Computed values

CdTeI (space group C2/m) by derived from HSE06 and from an estimate of the branch point (r2SCAN+rVV10) → shifted charge neutrality level (CNL) relative to the CBM -0.907 eV
AlGeTe3 (space group P-31m) by derived from HSE06 and from an estimate of the branch point (r2SCAN+rVV10) → shifted charge neutrality level (CNL) relative to the CBM -0.934 eV
SrCa2O3 (space group P-3m1) by derived from HSE06 and from an estimate of the branch point (r2SCAN) → shifted charge neutrality level (CNL) relative to the CBM -1.801 eV
HgGa4Sb4Te (space group R3m) by derived from HSE06 and from an estimate of the branch point (r2SCAN+rVV10) → shifted charge neutrality level (CNL) relative to the CBM -0.495 eV
α-Ga4GeO8 (space group C2/m) by derived from HSE06 and from an estimate of the branch point (r2SCAN) → shifted charge neutrality level (CNL) relative to the CBM -0.61 eV
In3AsP2 (space group Cc) by derived from HSE06 and from an estimate of the branch point (r2SCAN+rVV10) → shifted charge neutrality level (CNL) relative to the CBM -0.434 eV
SnGe7Te8 (space group R3m) by derived from HSE06 and from an estimate of the branch point (r2SCAN+rVV10) → shifted charge neutrality level (CNL) relative to the CBM -0.95 eV
BaSnS3 (space group Pnma) by derived from HSE06 and from an estimate of the branch point (r2SCAN+rVV10) → shifted charge neutrality level (CNL) relative to the CBM -0.275 eV
Zn3BeSe4 (space group P-43m) by derived from HSE06 and from an estimate of the branch point (r2SCAN) → shifted charge neutrality level (CNL) relative to the CBM -1.394 eV
ordered Mg0.5Hg0.5Se (space group I-42d) by derived from HSE06 and from an estimate of the branch point (r2SCAN) → shifted charge neutrality level (CNL) relative to the CBM -0.079 eV
Ca2Sn3O8 (space group C2/m) by derived from HSE06 and from an estimate of the branch point (r2SCAN) → shifted charge neutrality level (CNL) relative to the CBM -0.75 eV
InGa2N3 (space group Cmc21) by derived from HSE06 and from an estimate of the branch point (r2SCAN+rVV10) → shifted charge neutrality level (CNL) relative to the CBM -0.102 eV
PbGa2O4 (space group Ama2) by derived from HSE06 and from an estimate of the branch point (r2SCAN) → shifted charge neutrality level (CNL) relative to the CBM -2.038 eV
ordered BeSnAs0.5P1.5 (space group C2) by derived from HSE06 and from an estimate of the branch point (r2SCAN) → shifted charge neutrality level (CNL) relative to the CBM -1.160 eV
Mg2ZnS3 (space group Cmc21) by derived from HSE06 and from an estimate of the branch point (r2SCAN+rVV10) → shifted charge neutrality level (CNL) relative to the CBM -1.813 eV